formula & symmetry & system & theory & remark & result \\
\hline
β-Ga$_2$O$_3$ & C2/m, #12 & Li$_\text{i}$–Zn$_\text{Ga}$ pair, in its lowest form at each charge & HSE06 & not checked against measurements & ΔE$_f$ (q = 0) at a hydrostatic volume change ΔV/V$_0$ = -1.5% 151 meV; ΔE$_f$ (q = 0) at a hydrostatic volume change ΔV/V$_0$ = +1.5% -145 meV; ΔE$_{form}$ (-2% biaxial strain, (001) plane, q = 0) 413 meV; ΔE$_{form}$ (+2% biaxial strain, (001) plane, q = 0) -370 meV; formation energy relative to the unstrained crystal at -1% strain under [100] uniaxial stress, defect charge 0 112 meV; formation energy relative to the unstrained crystal at +1% strain under [100] uniaxial stress, defect charge 0 -113 meV \\
HfSiO$_4$ & I4$_1$/amd, #141 & Ti$_\text{Hf}$–P$_\text{Si}$ pair, in its lowest form at each charge & HSE06 & the supercell may bias an open shell's anisotropy; not checked against measurements & ΔE$_f$ (q = 0) at a hydrostatic volume change ΔV/V$_0$ = -1.5% -84 meV; ΔE$_f$ (q = 0) at a hydrostatic volume change ΔV/V$_0$ = +1.5% 72 meV; ΔE$_{form}$ (-2% biaxial strain, (001) plane, q = 0) -215 meV; ΔE$_{form}$ (+2% biaxial strain, (001) plane, q = 0) 125 meV; change in defect formation energy at -1% strain under uniaxial stress along [100] for charge state 0, most favorable orientation -61 meV; change in defect formation energy at +1% strain under uniaxial stress along [100] for charge state 0, most favorable orientation 21 meV \\
GaN & - & Li$_\text{Ga}$–Ge$_\text{Ga}$ pair, in its lowest form at each charge & HSE06 & not checked against measurements & hydrostatic strain-induced shift in formation energy for charge state q = -1 at ΔV/V = -1.5%, with E$_F$ at the valence band maximum -12 meV; hydrostatic strain-induced shift in formation energy for charge state q = -1 at ΔV/V = +1.5%, with E$_F$ at the valence band maximum 3 meV; change in defect formation energy at -2% biaxial strain in the (001) plane for charge state -1, with the Fermi level at the VBM -103 meV; change in defect formation energy at +2% biaxial strain in the (001) plane for charge state -1, with the Fermi level at the VBM -112 meV; ΔE$_{form}$ (-1% strain, uniaxial stress ∥ [100], q = -1, E$_F$ at VBM, most stable orientation) -51 meV; ΔE$_{form}$ (+1% strain, uniaxial stress ∥ [100], q = -1, E$_F$ at VBM, most stable orientation) -30 meV \\
zinc-blende ZnS & F-43m & Al on Zn's site next to a vacancy of S, in its lowest form at each charge & HSE06 & the pair may not be bound; not checked against measurements & hydrostatic strain-induced shift in formation energy for charge state q = +3 at ΔV/V = -1.5%, with E$_F$ at the valence band maximum 208 meV; hydrostatic strain-induced shift in formation energy for charge state q = +3 at ΔV/V = +1.5%, with E$_F$ at the valence band maximum -207 meV; ΔE$_f$ at -2% biaxial strain in the (001) plane, lowest-energy defect orientation, q = +3, E$_F$ = E$_{VBM}$ 367 meV; ΔE$_f$ at +2% biaxial strain in the (001) plane, lowest-energy defect orientation, q = +3, E$_F$ = E$_{VBM}$ 28 meV; ΔE$_{form}$ (-1% strain, uniaxial stress ∥ [110], q = +3, E$_F$ at VBM, most stable orientation) 174 meV; ΔE$_{form}$ (+1% strain, uniaxial stress ∥ [110], q = +3, E$_F$ at VBM, most stable orientation) 9 meV \\
ordered Hf$_{0.5}$Zr$_{0.5}$O$_2$ & Pc, #7 & Y$_\text{Zr}$–Ga$_\text{Hf}$ pair, an ordered alloy, in its lowest form at each charge & HSE06 & not checked against measurements & ΔE$_f$ (q = 0) at a hydrostatic volume change ΔV/V$_0$ = -1.5% 170 meV; ΔE$_f$ (q = 0) at a hydrostatic volume change ΔV/V$_0$ = +1.5% -175 meV; ΔE$_{form}$ (-2% biaxial strain, (001) plane, q = 0) 205 meV; ΔE$_{form}$ (+2% biaxial strain, (001) plane, q = 0) -278 meV; formation energy relative to the unstrained crystal at -1% strain under [100] uniaxial stress, defect charge 0 -8 meV; formation energy relative to the unstrained crystal at +1% strain under [100] uniaxial stress, defect charge 0 -2 meV \\
GaAs & - & Si$_\text{Ga}$–Mg$_\text{Ga}$ pair, in its lowest form at each charge & HSE06 & - & ΔE$_f$ (q = 0) at a hydrostatic volume change ΔV/V$_0$ = -1.5% 21 meV; ΔE$_f$ (q = 0) at a hydrostatic volume change ΔV/V$_0$ = +1.5% -22 meV; formation energy shift for q = 0 under -2% in-plane biaxial strain on (001), energetically preferred orientation 16 meV; formation energy shift for q = 0 under +2% in-plane biaxial strain on (001), energetically preferred orientation -54 meV; change in defect formation energy at -1% strain under uniaxial stress along [110] for charge state 0, most favorable orientation 4 meV; change in defect formation energy at +1% strain under uniaxial stress along [110] for charge state 0, most favorable orientation -15 meV \\
alpha-quartz SiO$_2$ & P3$_2$21, #154 & Hf$_\text{Si}$–C$_\text{Si}$ pair, in its lowest form at each charge & HSE06 & not checked against measurements & ΔE$_f$ (q = 0) at a hydrostatic volume change ΔV/V$_0$ = -1.5% -16 meV; ΔE$_f$ (q = 0) at a hydrostatic volume change ΔV/V$_0$ = +1.5% 20 meV; ΔE$_{form}$ (-2% biaxial strain, (001) plane, q = 0) -26 meV; ΔE$_{form}$ (+2% biaxial strain, (001) plane, q = 0) 44 meV; change in defect formation energy at -1% strain under uniaxial stress along [100] for charge state 0, most favorable orientation -78 meV; change in defect formation energy at +1% strain under uniaxial stress along [100] for charge state 0, most favorable orientation -43 meV \\
β-Si$_3$N$_4$ & - & Mg$_\text{Si}$–C$_\text{N}$ pair, in its lowest form at each charge & HSE06 & the supercell may bias an open shell's anisotropy; not checked against measurements & ΔE$_f$ (q = 0) at a hydrostatic volume change ΔV/V$_0$ = -1.5% 222 meV; ΔE$_f$ (q = 0) at a hydrostatic volume change ΔV/V$_0$ = +1.5% -232 meV; ΔE$_{form}$ (-2% biaxial strain, (001) plane, q = 0) 642 meV; ΔE$_{form}$ (+2% biaxial strain, (001) plane, q = 0) -813 meV; change in defect formation energy at -1% strain under uniaxial stress along [100] for charge state 0, most favorable orientation 30 meV; change in defect formation energy at +1% strain under uniaxial stress along [100] for charge state 0, most favorable orientation -159 meV \\
AlAs & - & Fe$_\text{Al}$ center, in its lowest form at each charge & HSE06 & not checked against measurements & ΔE$_f$ (q = 0) at a hydrostatic volume change ΔV/V$_0$ = -1.5% 0 meV; ΔE$_f$ (q = 0) at a hydrostatic volume change ΔV/V$_0$ = +1.5% 0 meV; ΔE$_{form}$ (-2% biaxial strain, (001) plane, q = 0) -12 meV; ΔE$_{form}$ (+2% biaxial strain, (001) plane, q = 0) -9 meV; formation energy relative to the unstrained crystal at -1% strain under [110] uniaxial stress, defect charge 0 -2 meV; formation energy relative to the unstrained crystal at +1% strain under [110] uniaxial stress, defect charge 0 -2 meV \\
baddeleyite (ZrO$_2$) & - & Cl$_\text{O}$–Al$_\text{Zr}$ pair, in its lowest form at each charge & HSE06 & not checked against measurements & ΔE$_f$ (q = 0) at a hydrostatic volume change ΔV/V$_0$ = -1.5% 88 meV; ΔE$_f$ (q = 0) at a hydrostatic volume change ΔV/V$_0$ = +1.5% -99 meV; ΔE$_{form}$ (-2% biaxial strain, (001) plane, q = 0) -163 meV; ΔE$_{form}$ (+2% biaxial strain, (001) plane, q = 0) 8 meV; formation energy relative to the unstrained crystal at -1% strain under [100] uniaxial stress, defect charge 0 18 meV; formation energy relative to the unstrained crystal at +1% strain under [100] uniaxial stress, defect charge 0 -17 meV \\
rutile GeO$_2$ & - & Ta$_\text{Ge}$ center, in its lowest form at each charge & HSE06 & not checked against measurements & hydrostatic strain-induced shift in formation energy for charge state q = +1 at ΔV/V = -1.5%, with E$_F$ at the valence band maximum 175 meV; hydrostatic strain-induced shift in formation energy for charge state q = +1 at ΔV/V = +1.5%, with E$_F$ at the valence band maximum -165 meV; change in defect formation energy at -2% biaxial strain in the (001) plane for charge state +1, with the Fermi level at the VBM 258 meV; change in defect formation energy at +2% biaxial strain in the (001) plane for charge state +1, with the Fermi level at the VBM -216 meV; ΔE^f (q = +1, E$_F$ = E$_v$, σ ∥ [100], ε = -1%) 26 meV; ΔE^f (q = +1, E$_F$ = E$_v$, σ ∥ [100], ε = +1%) -39 meV \\
MgO & - & Ti$_\text{Mg}$–F$_\text{O}$ pair, in its lowest form at each charge & HSE06 & the supercell may bias an open shell's anisotropy; not checked against measurements & ΔE$_f$ (q = 0) at a hydrostatic volume change ΔV/V$_0$ = -1.5% 119 meV; ΔE$_f$ (q = 0) at a hydrostatic volume change ΔV/V$_0$ = +1.5% -131 meV; formation energy shift for q = 0 under -2% in-plane biaxial strain on (001), energetically preferred orientation 194 meV; formation energy shift for q = 0 under +2% in-plane biaxial strain on (001), energetically preferred orientation -327 meV; change in defect formation energy at -1% strain under uniaxial stress along [110] for charge state 0, most favorable orientation 18 meV; change in defect formation energy at +1% strain under uniaxial stress along [110] for charge state 0, most favorable orientation -93 meV \\
GaP & - & V$_\text{Ga}$–Cd$_\text{Ga}$ pair, in its lowest form at each charge & HSE06 & not checked against measurements & hydrostatic strain-induced shift in formation energy for charge state q = -2 at ΔV/V = -1.5%, with E$_F$ at the valence band maximum -105 meV; hydrostatic strain-induced shift in formation energy for charge state q = -2 at ΔV/V = +1.5%, with E$_F$ at the valence band maximum 83 meV; ΔE$_f$ at -2% biaxial strain in the (001) plane, lowest-energy defect orientation, q = -2, E$_F$ = E$_{VBM}$ -630 meV; ΔE$_f$ at +2% biaxial strain in the (001) plane, lowest-energy defect orientation, q = -2, E$_F$ = E$_{VBM}$ -306 meV; ΔE$_{form}$ (-1% strain, uniaxial stress ∥ [110], q = -2, E$_F$ at VBM, most stable orientation) -347 meV; ΔE$_{form}$ (+1% strain, uniaxial stress ∥ [110], q = -2, E$_F$ at VBM, most stable orientation) -97 meV \\
c-BAs & - & V$_\text{B}$–Be$_\text{B}$ pair, in its lowest form at each charge & HSE06 & the spin is unsure; it may have changed its form; not checked against measurements & ΔE$_f$ (q = 0) at a hydrostatic volume change ΔV/V$_0$ = -1.5% 30 meV; formation energy shift for q = 0 under -2% in-plane biaxial strain on (001), energetically preferred orientation -495 meV; formation energy shift for q = 0 under +2% in-plane biaxial strain on (001), energetically preferred orientation -318 meV \\
Si & - & S$_\text{Si}$–In$_\text{Si}$ pair, in its lowest form at each charge & HSE06 & - & ΔE$_f$ (q = 0) at a hydrostatic volume change ΔV/V$_0$ = -1.5% 90 meV; ΔE$_f$ (q = 0) at a hydrostatic volume change ΔV/V$_0$ = +1.5% -91 meV; formation energy shift for q = 0 under -2% in-plane biaxial strain on (001), energetically preferred orientation 89 meV; formation energy shift for q = 0 under +2% in-plane biaxial strain on (001), energetically preferred orientation -215 meV; change in defect formation energy at -1% strain under uniaxial stress along [110] for charge state 0, most favorable orientation 14 meV; change in defect formation energy at +1% strain under uniaxial stress along [110] for charge state 0, most favorable orientation -69 meV \\
hexagonal La$_2$O$_3$ & - & V$_\text{O}$–Zr$_\text{La}$ pair, in its lowest form at each charge & HSE06 & not checked against measurements & hydrostatic strain-induced shift in formation energy for charge state q = +1 at ΔV/V = -1.5%, with E$_F$ at the valence band maximum -37 meV; hydrostatic strain-induced shift in formation energy for charge state q = +1 at ΔV/V = +1.5%, with E$_F$ at the valence band maximum 20 meV; change in defect formation energy at -2% biaxial strain in the (001) plane for charge state +1, with the Fermi level at the VBM -131 meV; change in defect formation energy at +2% biaxial strain in the (001) plane for charge state +1, with the Fermi level at the VBM 167 meV; ΔE$_{form}$ (-1% strain, uniaxial stress ∥ [100], q = +1, E$_F$ at VBM, most stable orientation) -18 meV; ΔE$_{form}$ (+1% strain, uniaxial stress ∥ [100], q = +1, E$_F$ at VBM, most stable orientation) 3 meV \\
baddeleyite-type HfO$_2$ & - & Zr$_\text{Hf}$–S$_\text{O}$ pair, in its lowest form at each charge & HSE06 & not checked against measurements & ΔE$_f$ (q = 0) at a hydrostatic volume change ΔV/V$_0$ = -1.5% 77 meV; ΔE$_f$ (q = 0) at a hydrostatic volume change ΔV/V$_0$ = +1.5% -104 meV; ΔE$_{form}$ (-2% biaxial strain, (001) plane, q = 0) 619 meV; ΔE$_{form}$ (+2% biaxial strain, (001) plane, q = 0) -560 meV; formation energy relative to the unstrained crystal at -1% strain under [100] uniaxial stress, defect charge 0 10 meV; formation energy relative to the unstrained crystal at +1% strain under [100] uniaxial stress, defect charge 0 -19 meV \\